Q: What does r2SCAN give for orthorhombic SrLaGe2 (Pmc2_1)?
A: The magnitude of the La quadrupole coupling constant is 43.9 MHz and the maximum lanthanum nuclear quadrupole resonance (NQR) frequency is 9.36 MHz.

Q: What does r2SCAN give for TaVSi (P-62m)?
A: The magnitude of the V quadrupole coupling constant is 3.16 MHz and the maximum vanadium nuclear quadrupole resonance (NQR) frequency is 0.657 MHz.

Q: What does r²SCAN+U+rVV10 give for monoclinic MnIBr (P2_1/c)?
A: The magnitude of the I quadrupole coupling constant is 29.5 MHz, the maximum iodine nuclear quadrupole resonance (NQR) frequency is 8.06 MHz, the Vzz(Br) is -4.95 ×10²¹ V/m², the asymmetry parameter η of the Br EFG tensor is 0.26, the magnitude of the Br quadrupole coupling constant is 36.9 MHz and the maximum bromine nuclear quadrupole resonance (NQR) frequency is 18.7 MHz.

Q: What does r2SCAN give for monoclinic Na2Sc2ZrS6 (C2/m)?
A: The magnitude of the Sc quadrupole coupling constant is 2.33 MHz, the maximum scandium nuclear quadrupole resonance (NQR) frequency is 0.499 MHz, the Vzz(Zr) is -1.51 ×10²¹ V/m², the asymmetry parameter η of the Zr EFG tensor is 0.43, the magnitude of the Zr quadrupole coupling constant is 6.42 MHz and the maximum zirconium nuclear quadrupole resonance (NQR) frequency is 1.86 MHz.

Q: What does r2SCAN give for CaMgIn2 (P4/mmm)?
A: The magnitude of the Mg quadrupole coupling constant is 0.698 MHz, the maximum magnesium nuclear quadrupole resonance (NQR) frequency is 0.209 MHz, the Vzz(In) is -4.47 ×10²¹ V/m², the asymmetry parameter η of the In EFG tensor is 0.00, the magnitude of the In quadrupole coupling constant is 83.5 MHz and the maximum indium nuclear quadrupole resonance (NQR) frequency is 13.9 MHz.

Task: estimate the r2SCAN result for K2BaRuO4 (I-4m2).
Answer: magnitude of the Ru quadrupole coupling constant 13.6 MHz, maximum ruthenium nuclear quadrupole resonance (NQR) frequency 4.09 MHz, Vzz(O) -1.12 ×10²¹ V/m², asymmetry parameter η of the O EFG tensor 0.56, magnitude of the O quadrupole coupling constant 0.694 MHz and maximum oxygen nuclear quadrupole resonance (NQR) frequency 0.198 MHz

Task: estimate the r2SCAN result for tetragonal Ru2CuZn (P4mm).
Answer: magnitude of the Zn quadrupole coupling constant 1.34 MHz and maximum zinc nuclear quadrupole resonance (NQR) frequency 0.403 MHz

Q: What does r²SCAN+rVV10 give for tetragonal BaSr2SiO (P4/mmm)?
A: The magnitude of the O quadrupole coupling constant is 1.37 MHz and the maximum oxygen nuclear quadrupole resonance (NQR) frequency is 0.410 MHz.

Q: What does r2SCAN give for rhombohedral Hf2ZrZn9 (R-3m)?
A: The magnitude of the Zr quadrupole coupling constant is 11.8 MHz and the maximum zirconium nuclear quadrupole resonance (NQR) frequency is 3.54 MHz.

Task: estimate the r²SCAN+rVV10 result for triclinic C10H11Br3N4NiO (P-1).
Answer: magnitude of the O quadrupole coupling constant 9.12 MHz and maximum oxygen nuclear quadrupole resonance (NQR) frequency 2.55 MHz

Task: estimate the r²SCAN+rVV10 result for rhombohedral Na4BiSb3Te8 (R-3m).
Answer: magnitude of the Sb quadrupole coupling constant 20.5 MHz and maximum antimony nuclear quadrupole resonance (NQR) frequency 6.06 MHz

Task: estimate the r2SCAN result for trigonal MgTaNbO6 (P-31c).
Answer: magnitude of the Ta quadrupole coupling constant 1105 MHz, maximum tantalum nuclear quadrupole resonance (NQR) frequency 237 MHz, Vzz(Nb) 5.34 ×10²¹ V/m², asymmetry parameter η of the Nb EFG tensor 0.00, magnitude of the Nb quadrupole coupling constant 41.3 MHz and maximum niobium nuclear quadrupole resonance (NQR) frequency 6.89 MHz